First-principles data

We ran r²SCAN on the (11$\bar{2}$0) face of Sc$_{4}$V$_{2}$O$_{9}$ [P$\bar{3}$c1, #165] and found that its surface formation energy is 1.47 J/m².

When the (0 1 0) face of SrCaMgTeO$_{6}$ [Pc, #7] is calculated with r²SCAN, the surface formation energy is 1.36 J/m².

When the (1 0 0) face of Si$_{3}$As$_{4}$ [I$\bar{4}$2m, #121] is calculated with r²SCAN+rVV10, the surface formation energy is 0.94 J/m².

We ran r²SCAN on the (1 1 1) face of Y$_{2}$ZnS$_{4}$ [Pnma, #62] and found that its surface formation energy is 0.71 J/m².

We ran PBEsol on the (0 1 1) face of Lu$_{7}$Ni$_{2}$Te$_{2}$ [Imm2, #44] (non-spin-polarized) and found that its surface formation energy is 0.88 J/m².

When a (21̄0)-oriented AuCa₃₅N₁₂Te₁₈ surface [P1, No. 1] is calculated with r²SCAN+rVV10, the surface formation energy is 0.72 J/m².

When a (100)-oriented AgNSc₃ surface [I4/mcm, No. 140] is calculated with r²SCAN, the surface formation energy is 1.68 J/m².

We ran r²SCAN on the (10$\bar{1}$1) face of Er$_{3}$Ni$_{7}$Be$_{2}$ [R$\bar{3}$m, #166] (non-spin-polarized) and found that its surface formation energy is 1.98 J/m².

We ran r²SCAN on the ($\bar{1}$ 1 1) face of La$_{8}$RuV$_{7}$O$_{32}$ [P1, #1] and found that its surface formation energy is 0.56 J/m².

When the (3 0 1) face of V$_{4}$Zn$_{5}$ [I4/mmm, #139] is calculated with r²SCAN, the surface formation energy is 1.82 J/m².

We ran r²SCAN on the (11-22) surface of beta-Nb2C [P-31m] and found that its surface formation energy is 2.92 J/m².

We ran r²SCAN+rVV10 on the (1 1 0) face of Ga$_{2}$TeS$_{2}$ [Cc, #9] and found that its surface formation energy is 0.42 J/m².